r²SCAN gives diffusion of the Al self-interstitial along the (112)[1-10] symmetric tilt grain boundary in θ-CuAl2 (remark: not checked against measurements; the defect's lowest form includes an antisite, and might come apart) an E_seg relative to the same defect in bulk CuAl2 (negative = bound) of -1.08 eV.

r²SCAN gives diffusion of the interstitial N along the coincidence interface of Al-terminated θ-CuAl2(001) with TiN(001) (lattices matched 1:4 by surface cells, in-plane rotation 0°, TiN lattice strained to fit by 0.3% and 0.3%) (remark: this method missed its lab check; an idealized interface) an E_seg relative to the same defect in bulk CuAl2 (negative = bound) of 0.03 eV.